Computed values

compound	symmetry	functional	CBM effective mass [m_0]	experimental value
ScCuSe$_2$	C2/m	r2SCAN	1.00	-
C$_6$H$_{18}$N$_4$O$_6$	P2$_1$/c	r2SCAN+rVV10	8.30	-
PdK$_2$H$_2$F$_8$	P2$_1$/c	r2SCAN	14.00	-
CeHPo	P-6m2	r2SCAN	11.00	-
InS	R-3m	r2SCAN+rVV10	0.18	InS (orthorhombic, Pnnm): electron mass 0.4 m_e
MnSnO4	Cmmm	r2SCAN+U	0.55	-
Cu$_3$Sc$_3$Sb$_4$	I-43d	r2SCAN	0.38	-
PtS	P42/mmc	r2SCAN	0.98	-
VCeNa$_2$F$_8$	P2/m	r2SCAN+U	6.50	-
TiCrO$_4$	C2/m	r2SCAN+U	4.50	-
C$_{12}$H$_8$Br$_2$O$_4$S$_2$	C2/c	r2SCAN+rVV10	4.40	-
SiP$_2$O$_7$	P2$_1$/c	r2SCAN	0.51	-